DFT results

Q: What does r2SCAN give for the (01-12) surface of Mo6Co7 in R-3m (ending in Mo2Co2 over Co)?
A: The local moment on the cobalt atoms nearest the surface is 1.93 μB.

Task: estimate the r2SCAN result for Fe₆Ge₂Si(10-10) in P-62m, no. 189 (Fe-terminated, with Ge beneath).
Answer: local moment on the iron atoms nearest the surface 2.83 μB

Q: What does r2SCAN give for CeAu₂In(1 0 0) in Fm-3m, no. 225 (terminated by half a layer of Au, with CeIn beneath)?
A: The local moment on the cerium atoms nearest the surface is 0.97 μB.

Q: What does r2SCAN+U+rVV10 give for the (01-1) surface of MnSeO4·5H2O in P-1 (ending in H (out of OH2) over H, O, OH (out of O2H), H, O (out of O2H), O, SeH2, OH (out of OH2) and H)?
A: The local moment on the manganese atoms nearest the surface is 4.22 μB.

Task: estimate the r2SCAN+U result for ZnMnSi₂O₆(0 1 0) in C2/c, no. 15 (terminated by Zn (out of ZnO₂), with 2 O (out of ZnO₂) and Mn beneath).
Answer: local moment on the manganese atoms nearest the surface 4.00 μB

Q: What does r2SCAN give for GdAl(1 1 0) in Pbcm, no. 57 (Gd-terminated, with Gd and Gd beneath)?
A: The local moment on the gadolinium atoms nearest the surface is 7.44 μB.

Task: estimate the r2SCAN result for Co₆Ge₂B(0 1 0) in Amm2, no. 38 (Co-terminated, with Ge beneath).
Answer: local moment on the cobalt atoms nearest the surface 1.82 μB

Q: What does r2SCAN+U give for distorted infinite-layer CaFeO₂(1 1 0) (terminated by half a layer of Fe, with O beneath)?
A: The local moment on the iron atoms nearest the surface is 3.17 μB.

Q: What does r2SCAN give for the (10-11) surface of La2MgRuO6 in R-3 (ending in half a plane of Ru over O)?
A: The local moment on the ruthenium atoms nearest the surface is 0.63 μB.

Q: What does r2SCAN give for AlB2-type manganese diboride(0001) (terminated by half a layer of Mn, with 2 B beneath)?
A: The local moment on the manganese atoms nearest the surface is 3.28 μB.

Task: estimate the r2SCAN+U result for the (100) surface of TiNbO4 in I41md (ending in O over TiNbO2).
Answer: local moment on the titanium atoms nearest the surface 0.57 μB